Computed values

* MgAl$_{2}$Se$_{2}$Te$_{2}$ [C2]: HSE06 bulk modulus B$_{0}$ 35 GPa
* NbO$_{2}$I, two-dimensional (2D) nanosheet: r²SCAN E$_{vac}$ − E$_{CBM}$ 4.73 eV
* (010)-oriented LiFeAl$_{2}$O$_{6}$ surface [C2/m], 4.2 Å film: r²SCAN+rVV10 (remark: not the ground state) largest on-site spin moment 2.689 Bohr magnetons
* Sr$_{2}$OTe [P4/nmm], neutral native O interstitial, 32-atom cell, from the pure elements: PBEsol ΔE$_{f}$ -1.14 eV
* (10-10)-oriented Na$_{3}$LaCl$_{6}$ surface [R-3], 8.1 Å film: SevenNet-0+D3(BJ) (machine-learned potential) (remark: doubtful: the cell, or its vacuum, may be too small for this result) surface energy per unit area 0.29 J/m²
* Ta$_{5}$W [Cmmm], neutral Ta vacancy (next to 12 Ta and 2 W), 24-atom cell, Ta-rich: PET-MAD-S 1.6 (machine-learned potential) ΔE$_{f}$ 3.32 eV
* SnHgSe$_{2}$ [R3m]: r²SCAN+D3(BJ) conduction-band effective mass 0.31 mₑ
* LaCuO3 [R-3c], As substituting for Cu, 1 in 8: r²SCAN+SOC density of electronic states g(E) within roughly 0.4 eV on either side of the Fermi level 0.261 states/eV per atom
* YIrO4 [P21/c], (001) surface, 3.6 Å film: HSE06 computed E$_{gap}$ 2.01 eV
* CaGe$_{2}$O$_{5}$ [P-1]: evGW0@r²SCAN median optical excitation energy 12.62 eV
* MgCd2Zn3S6 [P31m]: HSE06 a-axis length 6.865 Å, length of lattice vector c 6.527 Å, volumetric mass density 3.974 g/cm^3, average nearest-neighbour interatomic distance 2.392 Å, closest atom–atom distance 2.346 Å
* In3GaAl3N7 [R3m], C substituting for N (site 3 of 7), 1 in 21: LDA (remark: doubtful) computed max. energy gap near E$_{F}$ 0.820 eV